RbCuTiS3 (P21/m) was studied in r2SCAN with spin–orbit coupling, where its spin splitting of the valence band equals 0.00 meV, its valence-band linear Rashba/Dresselhaus spin-splitting coefficient equals 0.00 eV Å, its magnitude of the conduction-band spin splitting equals 0.00 meV and its conduction-band spin-splitting constant α equals 0.00 eV Å.
Within r²SCAN, vanadium aluminum carbide (R3̄m) is found to have a C quadrupolar asymmetry parameter η_Q of 0.00.